First-principles data

* clean TiN(100), In atom (in C2H6In; bonded to 2 C, and to N and Ti of the surface) of the adsorbed product of the step InMe3 → InMe2* + Me*, areal coverage of 0.86 per square nanometer: PBEsol ΔSCF on r2SCAN+rVV10 geometries (remark: its lab check passed, but had no case like this; its calibration, in a metal, may not carry over; the product may have lower forms) In 3d5/2 BE (vs. EF, one-point calibration to experiment) 443.67 eV
* clean InP(110), surface In atom (bonded to 3 P, and to C of the adsorbate; level with the adsorbate-free surface's top heavy atom) beside the adsorbed product of the step InMe3 → InMe2* + Me*, areal coverage of 0.68 per square nanometer: r2SCAN ΔSCF on r2SCAN+rVV10 geometries (remark: its lab check passed, but had no case like this; its calibration, in a metal, may not carry over; the product may have lower forms) BE(In 3d5/2) relative to E_vac of the surface prior to adsorption (single-line experimental calibration) 448.82 eV